DFT results

Q: What does GGA-PBEsol give for the yttrium scandium gallium nitride YScGaN₃ (space group #44) (at p = 10 GPa)?
A: The largest Sc–ligand distance in the first coordination shell is 2.295 angstrom and the volume strain εV is -4.668 %.

Q: What does rev-vdW-DF2 give for HfSnS₃Se (space group #8) (under biaxial strain of -2% in the (001) plane)?
A: The strain energy per atom is 6.067 meV/atom and the average of the two in-plane principal stresses (tension taken as positive) is -2.112 GPa.

Task: estimate the LDA result for the Ti-V-Fe compound TiVFe₂ (space group #123) (uniaxial [001] strain of +3.6%, laterally clamped).
Answer: magnetic moment per atom 0.15 μ_B/atom

Task: estimate the HSE06@PBE result for the lead cadmium sulfide PbCdS₂ (space group #8) (uniaxial [001] strain of -2.25%, laterally clamped).
Answer: calculated direct band gap 1.955 eV

Q: What does GGA-PBEsol give for the titanium niobium nitride TiNb₂N₃ (space group #123)?
A: The density of states N(E) averaged over approximately EF ± 0.4 eV is 0.463 states/eV per atom.

Q: What does GGA-PBEsol give for ordered Ba₀.₅Sr₀.₅PbO₃ (space group #44) ([100]–[010] shear strain: +3%)?
A: The me* is 0.48 m_e.

Task: estimate the revPBE+D3(BJ) result for rock-salt potassium fluoride (uniaxial [001] strain of +2%, laterally clamped).
Answer: me* 0.56 m_e

Q: What does GGA-PBE give for the titanium zirconium molybdenum carbide Ti₂ZrMoC₄ (space group #12) (+2.25% equibiaxial strain in (001), other strain components zero)?
A: The density of states N(E) averaged over approximately EF ± 0.2 eV is 0.361 states/eV per atom.

Q: What does SCAN give for ordered Sn₀.₂₅Ge₀.₅Si₀.₂₅O₂ (space group #3) (remark: doubtful)?
A: The orientationally averaged effective hole mass (harmonic average) is 2.097 m_e.

Q: What does GGA-PBE give for ordered Mg₀.₅Zn₀.₅Se (space group #156)?
A: The a is 4.147 angstrom, the lattice parameter c is 6.787 angstrom, the theoretical density is 4.068 g/cm³, the ⟨dNN⟩ is 2.513 angstrom, the shortest Zn–neighbor distance in the first coordination shell is 2.486 angstrom and the largest Zn–ligand distance in the first coordination shell is 2.523 angstrom.

Task: estimate the GGA-PBEsol result for HfSnO4 (space group Pmmn).
Answer: theoretical density 8.972 g/cm³, ⟨dNN⟩ 2.040 angstrom, a 3.538 angstrom, b 3.582 angstrom, lattice parameter c 10.55 angstrom and mean distance between the tin site and the 4 closest atoms 2.048 angstrom

Q: What does GGA-PBE give for ordered Cd₀.₂₅Zn₀.₇₅S₀.₅Se₀.₅ (space group #156) (at p = 2 GPa) (remark: doubtful)?
A: The static dielectric constant κ is 10.1.